Calculated properties

## Ba3TaP3O (space group Pnma), (001) facet
r2SCAN+rVV10 results
surface energy: 0.45 J/m²

## Hg2ZnTe3 (space group Cc)
hybrid DFT (HSE06) results
lattice thermal conductivity in its best direction at 300 K by the Boltzmann equation in HSE06: 1.35 W/(m K)

## SrBi2Te4 (space group R-3m)
hybrid DFT (HSE06) results
calculated band gap: 0.99 eV

## Na2MgGeTe4 (space group I-42m)
DFT (r2SCAN) results
bulk modulus: 22 GPa

## chalcopyrite CdSnAs2 (space group I-42d)
G0W0@HSE06 with spin-orbit coupling results
inversion energy by G0W0 (negative if inverted): 0.22 eV
margin of the class by G0W0: 0.22 eV

## MgHg4S5 (space group I-4)
r2SCAN+rVV10 results
density: 6.58 g/cm³
energy above competing phases: 51 meV/atom
cohesive energy: 2.50 eV/atom

## Np2NiIr3 (space group R-3m)
DFT (r2SCAN) results
largest atomic moment: 3.55 μB
magnetisation: 0.82 T
size of the spin polarisation at Fermi level: 33 %
lead of parallel spins over the best other order: 27 meV per magnetic atom

## Mg3NiO4 (space group Pm-3m)
r2SCAN+U results
share of the positive part of the expansion at 300 K that modes with a negative Grüneisen parameter cancel, by r2SCAN+U: 0.00 %
mean linear thermal expansion at 300 K in the full quasi-harmonic approximation by r2SCAN+U: 10.8 10⁻⁶/K

## ThNiAg (space group P-62m)
r2SCAN, with independent particles results
film's extinction coefficient k at 193 nm: 1.74
film's refractive index n at 193 nm: 1.27

## Zr3BeO (space group Cmcm)
DFT (r2SCAN) results
net magnetic moment: 0.00 μB per atom

## Al3BN4 (space group Pmn21)
DFT (r2SCAN) results
calculated band gap: 5.09 eV

## Y3In2Ga3O12 (space group Ia-3d)
r2SCAN with independent particles and HSE06's gap results
Abbe number: 42.4

## CaCu2O2 (space group P4_12_12)
hybrid DFT (HSE06) results
lattice thermal conductivity along a at 300 K by the Boltzmann equation in HSE06: 4.19 W/(m K)
lattice thermal conductivity along b at 300 K by the Boltzmann equation in HSE06: 4.19 W/(m K)
lattice thermal conductivity along c at 300 K by the Boltzmann equation in HSE06: 4.97 W/(m K)
free path beyond which half of the heat is carried at 300 K by the Boltzmann equation in HSE06: 18.7 nm
mean lattice thermal conductivity with one isotope of each element at 300 K by the Boltzmann equation in HSE06: 4.52 W/(m K)
share of the heat-carrying phonons' scattering that is by four-phonon collisions at 300 K by the Boltzmann equation in HSE06: 12.0 %

## β-FeB (space group Pnma), (210) surface
DFT (r2SCAN) results
surface energy: 2.16 J/m²

## claudetite II (As2O3)
r2SCAN+rVV10 results
shear modulus: 14 GPa
Young's modulus: 34 GPa
lab value: As2O3 (amorphous): shear modulus = 4.5 GPa, Young's modulus = 11.9 GPa

## Ti4CrBi2 (space group I4/mcm)
r2SCAN+rVV10 results
bulk modulus: 76 GPa